Simulation summary

Sc5SbTe5 (Cm, no. 8) by r2SCAN -> average volume per atom 27.4 Å^3/atom
Nd(OH)2F (P21/m) by the Bethe-Salpeter equation (on r2SCAN's bands) -> lowest singlet exciton binding energy from the Bethe–Salpeter equation 0.942 eV, oscillator strength f of the lowest-energy bright exciton, maximized over light polarization 4.56 per nm³, total oscillator strength of the lowest bright exciton 1.52 per nm³, splitting between the lowest singlet and the first non-dark singlet 0.000 meV, energy of the first bright exciton relative to the lowest singlet exciton 0.000 meV
Ba2CaCu2HgO6 (Hg1212), (102) facet by r2SCAN -> surface energy 0.83 J/m2
Li5Cu6(P2O7)4 (P-1) by r2SCAN+U (remark: without scattering by electrons or spins; metallic, and in good metals electrons carry most of the heat; the lattice part leaves out scattering by electrons, so may be too high) -> κL along a at 300 K (BTE, r2SCAN+U) 1.69 W/m·K, b-axis κL at 300 K from the phonon BTE with r2SCAN+U 1.68 W/m·K, r²SCAN+U Boltzmann transport lattice thermal conductivity κ_lat along [001] at 300 K 1.16 W/m·K, phonon thermal conductivity κph in the direction where it is highest, from the Boltzmann equation with r2SCAN+U at 300 K 1.73 W/m·K, average κL at 300 K without isotope scattering (r2SCAN+U, phonon BTE) 1.49 W/m·K
FeTiO3 (P-1, no. 2) by r2SCAN+U -> G 67 GPa, E-modulus 178 GPa
Sr2MnSbO6 (I4/m), (110) surface by r2SCAN -> surface energy 1.32 J/m2
rock-salt BaO (Fm-3m, no. 225) by HSE06 -> average volume per atom 21.1 Å^3/atom
MgPb2 (P63/mmc, no. 194) by rev-vdW-DF2 -> E_form 0.00 eV atom⁻¹
RbCd4As3 (R-3m), (10-11) surface by r2SCAN -> surface energy 0.40 J/m2
Na8SnO6 (P63cm) by r2SCAN -> a-axis lattice thermal conductivity at 300 K (r2SCAN, phonon BTE) 3.16 W/m·K, b-axis κl at T = 300 K obtained by solving the BTE with the r²SCAN functional 3.16 W/m·K, lattice thermal conductivity along the c axis at 300 K (BTE, r2SCAN) 3.11 W/m·K, phonon MFP at 50% of cumulative κL at 300 K from the Boltzmann transport equation with r2SCAN 35.6 nm, average lattice thermal conductivity κL at 300 K without isotope scattering (Boltzmann transport equation, r2SCAN) 3.17 W/m·K, 4-phonon to total scattering rate ratio for heat-carrying modes (phonon BTE, r2SCAN, 300 K) 6.3 %
Sr2LaCu4O8(061) slab (Cmmm, no. 65) by r2SCAN -> surface energy 0.86 J/m2
Ba2VO4 (I4/mmm, no. 139) by r2SCAN -> average volume per atom 15.1 Å^3/atom